Simulation summary

compound	system	functional	remark	result
aqueous cleavage of the Si-N bond of SiF3-NHSiH3 (a cluster model of silicon nitride) by water (helped by NH4⁺)	associative pathway, 3 additional explicit waters, etchant concentration 1 mol/L	r²SCAN-D4/SMD//B3LYP-D4	this method missed its lab check; in ωB97M-V/SMD it lies below a neighboring minimum, so is no barrier from that side	ΔG(separated reactants → TS2) at 25 °C (H transfer) 13.8 kJ mol⁻¹; ΔG(separated reactants → H-transfer TS3) at 25 °C 9.1 kJ mol⁻¹
a-HfO2-coated a-SiO2	O atom (bonded to 3 Hf at 2.03 to 2.11 Å; 5.2 Å into the amorphous HfO2 from the interface) in a stack	HSE06 ΔSCF	atoms' shifts narrowly missed their lab check; one small model of the interface	O 1s core-level shift with respect to the mean binding energy in the a-HfO2 interior 0.35 eV